Computed values

r²SCAN+U run on CuNiF6 in P-1 finished: swelling on filling with Li = 6.4 %, mean voltage on filling with Li = 6.08 V, mean binding energy of Li in the voids = 6.08 eV per atom, Li atoms taken up per formula unit = 0.5, energy above rivals once filled with Li = 27 meV per atom
r²SCAN+U run on MnO₈P₂Sr in C2/c finished: swelling on filling with Li = 6.5 %, mean voltage on filling with Li = 3.54 V, mean binding energy of Li in the voids = 3.54 eV per atom, Li atoms taken up per formula unit = 1, energy above rivals once filled with Li = 29 meV per atom
r²SCAN+U run on MgFeF6 in P21/c finished: swelling on filling with Li = 1.4 %, mean voltage on filling with Li = 6.32 V, mean binding energy of Li in the voids = 6.32 eV per atom, Li atoms taken up per formula unit = 1, energy above rivals once filled with Li = 40 meV per atom
r²SCAN+U run on F₉FeGa₂ in P-3m1 finished: swelling on filling with Li = -6.6 %, mean voltage on filling with Li = 3.19 V, mean binding energy of Li in the voids = 3.19 eV per atom, Li atoms taken up per formula unit = 1, energy above rivals once filled with Li = 61 meV per atom
r²SCAN+U run on CoGeF8 in P21/c finished: swelling on filling with Li = 3.1 %, mean voltage on filling with Li = 6.11 V, mean binding energy of Li in the voids = 6.11 eV per atom, energy above rivals once filled with Li = 97 meV per atom, mean voltage of filling it with Li = 6.11 V
r²SCAN+U run on CdF₆Mo in R-3 finished: swelling on filling with Li = 4.1 %, mean voltage on filling with Li = 3.63 V, mean binding energy of Li in the voids = 3.63 eV per atom, Li atoms taken up per formula unit = 1, energy above rivals once filled with Li = 33 meV per atom